DFT results

| compound | case | functional | remark | result |
|---|---|---|---|---|
| H–Si(110) (one Si–H bond per top-layer atom) | surface Si atom (bonded to 3 Si, and to F of the adsorbate; level with the adsorbate-free surface's top heavy atom) beside reacted NF3 (split into F2HN (with H from the slab, with no bond to the surface) and F (on Si)), coverage 0.80 per nm² | r²SCAN ΔSCF on r²SCAN+rVV10 geometries | other products may be lower | Si 2p3/2 binding energy (referenced to the vacuum level of the adsorbate-free surface, calibrated to one measured line) 105.13 eV; ΔEB(Si 2p3/2) relative to the substrate line 1.24 eV; Si 2p3/2 XPS shift due to initial-state effects, measured from the substrate's own peak 0.80 eV; Si 2p3/2 core-level shift from the substrate line (final-state part only) 0.44 eV |
| (0001)-oriented β-Si3N4 with surface concentrations of 6.0 × 10¹⁴ OH/cm² and 6.0 × 10¹⁴ NH/cm² | surface Si atom (bonded to O and 2 N, and to O of the adsorbate; 1.1 Å below the adsorbate-free surface's top heavy atom) beside adsorbed atomic O, coverage 0.67 per nm² | HSE06 ΔSCF on r²SCAN+rVV10 geometries | its lab check passed, but had no case like this; the surface is metastable, as it has a lower form; a bond of the surface opens | Si 2p3/2 binding energy (referenced to the vacuum level of the adsorbate-free surface, calibrated to one measured line) 108.00 eV; ΔEB(Si 2p3/2) relative to the substrate line 0.86 eV |